DFT results

NdNiCl (space group P-3m1)
functional: Boltzmann equation in r²SCAN+rVV10
share of the lattice thermal conductivity that is tunnelling between modes at 300 K by the Boltzmann equation in r2SCAN: 2.00 %
ratio of the lattice thermal conductivity in r2SCAN with dispersion forces at 300 K in the best direction to that in the worst: 6.98
lattice thermal conductivity in its worst direction at 300 K by the Boltzmann equation in r2SCAN: 0.87 W/(m K)
mean width of the phonons, as a share of their frequency, in r2SCAN with dispersion forces at 300 K: 1.7 %
mean lattice thermal conductivity at 300 K by the Boltzmann equation in r2SCAN: 4.33 W/(m K)

YThAs2 (space group I41/amd)
functional: r²SCAN+rVV10
density: 7.58 g/cm³
energy above competing phases: 9 meV/atom
cohesive energy: 5.91 eV/atom
states at Fermi level: 0.38 per eV per atom

Gd4Al4O11 (space group Pm)
functional: r²SCAN+rVV10
remark: without LO-TO splitting
highest zone-center phonon frequency: 751 cm-1

CdZn2O3 (space group Cc)
functional: B3LYP
formation energy: -1.47 eV/atom